Within TASK on r²SCAN geometries, GaAlAs2 (P-4m2) with Si on 12.5% of the Al sites (1.4×10²¹ cm⁻³) (ordered alloy, periodic array of neutral dopants, at the undoped r2SCAN lattice, no spin-orbit coupling) (remark: the same calculation in HSE06 missed its lab check) is found to have a theoretical change in Eg with doping (host-like valence edge to host-like conduction edge) of -0.044 eV.
Within DFT-r2SCAN, an O atom (bonded to 3 Ga; 2.72 Å from the defect) at an O vacancy (charge +2; the missing O was bonded to 3 Ga; nearest metals Ga at 1.6 Å, Ga at 2.4 Å, Ga at 3.1 Å, In at 3.3 Å and Ga at 3.6 Å) in amorphous In-Ga oxide (In:Ga = 1:5) (remark: such values missed their lab check; a learned potential made the glass; includes a lasting rearrangement of the glass) is found to have a ¹⁷O quadrupolar coupling constant C_Q of 5.49 MHz and an EFG asymmetry parameter η of 0.81.
N replacing O next to a missing O atom (N(O)–v(O)) in Cu2O [Pn-3m] (charge 0, Cs but nearly C2v symmetry, local vibrational mode: the 3rd highest of 3) was studied in DFT-r2SCAN (remark: its lab check passed, but had no case like this; a nearby empty level may soften the modes too much; may lie within the host's longitudinal optical band), where its Δω_harm (¹⁴N → ¹⁵N at the defect N) equals -16.2 1/cm.
Within optB88-vdW//rev-vdW-DF2, Al(CH3)2(ads) → Al(CH3)(ads) + CH3(ads) on RhAl(110) (Al/Rh termination, Al precoverage 9.9 nm⁻²) (1.01 nm² cell) (remark: this method puts whole depositions too far uphill) is found to have a reaction energy with each species adsorbed separately of -1.01 eV.
monoclinic (P21/c) ZrO2 with Sr on 6.25% of the cation sites and W on 6.25% of the cation sites (stress-free, one quasi-random Zr28Sr2W2O64 cell) was studied in r²SCAN+rVV10, where its mean static dielectric constant at fixed strain equals 21.6, its ε_min^S (static, smallest principal value) equals 17.3, its intermediate principal static κ at fixed strain equals 23.1 and its maximum principal value of the clamped static dielectric tensor (constant strain) equals 24.4.
an m-Hf0.5Zr0.5O2 (-111) slab in vacuum (P21/c, 6 cation layers) (Hf and Zr in alternate planes, with 2 H2O taken up on each face, doped with 1 Ti for Hf per 44 Å² cell, dopants in the outermost cation layer at the face with the higher vacuum level before doping) was studied in LDA on r²SCAN+rVV10 geometries (remark: the same calculation in r2SCAN+rVV10 missed its lab check), where its segregation energy ΔE_seg with respect to the slab's middle layers (negative values favour segregation) equals -0.154 eV per Ti.
the aqueous reaction Si(OH)2(CH3)(OSi(OH)3) + H2O2 → Si(OH)2(CH3)(OOH) + Si(OH)4 (undissociated molecules at 1 mol/L in pure water, no explicit solvent) was studied in DLPNO-CCSD(T)/CBS//B3LYP-D4 plus ωB97M-V/SMD solvation (remark: checked against only a few measurements), where its Gibbs free energy change for the reaction at 25 °C equals 25.9 kJ mol⁻¹.
Within HSE06 ΔSCF on r²SCAN+rVV10 geometries, an N atom (in C12H33HfN4; bonded to 2 C and Hf; one of 2 alike) of reacted Hf(NEtMe)4 (turned into C12H33HfN4 (with H from the slab, on Hf and O)) on (-111) face of monoclinic-phase HfO2 hydroxylated to 2.3 terminal and 2.3 bridging OH nm⁻² with 2.3 coadsorbed H2O nm⁻² (coverage 0.76 per nm²) (remark: not checked against measurements; other products may be lower) is found to have a nitrogen 1s core-level shift (CLS) from the N site with 2 C and one Hf as nearest neighbours in an isolated Hf(NEtMe)4 molecule of -0.47 eV.
Within transition-state theory on ωB97M-V//r²SCAN+rVV10, the reaction H* + H* → H2(g) (recombinative desorption) at two bonded surface atoms (In-H and P-H) on otherwise clean InP(111)A 2×2 surface (1.80 nm² cell) (remark: r2SCAN+rVV10 missed its lab check on barriers; a higher saddle may lie on the way) is found to have a decadic logarithm of the kinetic constant for passing over the barrier, k in s⁻¹, at 400 °C of -0.3, a decadic logarithm of the kinetic constant for passing over the barrier, k in s⁻¹, at 550 °C of 2.2 and a decadic logarithm of the kinetic constant for passing over the barrier, k in s⁻¹, at 700 °C of 3.9.
The reaction Y-O + NH3 → Y-NH2 + H-O of one molecule with one Y-O bond in Y2Si2O7 (amorphous) (at one 2.3 Å bond picked as typical, with the attacked Y bonded to 7 O, and the leaving O to 1 Si and 3 Y at angles of 98°, 105° and 129° to the bond, at the transition state) was studied in r²SCAN+rVV10 (remark: a learned potential made the glass; other bonds change too; the attacked bond doesn't fully break), where its Bader charge on Y at the site of attack equals 2.25 e, its AIM charge on the departing oxygen atom equals -1.50 e, its Bader effective charge of the N atom originating from the molecule equals -1.40 e and its net atomic charge of the transferred H from Bader analysis equals 0.63 e.
Within DFT-r2SCAN, Mg replacing Si next to Mg replacing Si (Mg(Si)–Mg(Si)) in 4H-SiC (on the hexagonal site of Si and the quasi-cubic site of Si, net spin 2 μB at charge 0 and 3 μB at charge -1, in a metastable form at charge 0) (remark: may be a broken-symmetry spin state; the spin is unsure; such barriers missed their lab check, and real ones can be far lower) is found to have a ΔEb for hole capture, q = -1 (classical, from potential energy curves along the configuration coordinate) of 0.08 eV and an activation barrier for capture of a hole at charge -1, Marcus model of 0.04 eV.
polar orthorhombic (Pca21) ZrO2 with Si on 3.12% of the cation sites and Sn on 3.12% of the cation sites (stress-free, one quasi-random Zr30SiSnO64 cell, uniform polarization reversal with oxygen crossing the cation planes, through Pbcm) was studied in r²SCAN+rVV10, where its average relative displacement of anions and cations on polarization reversal equals 0.838 angstrom and its path-averaged effective charge of an anion equals -2.02 e.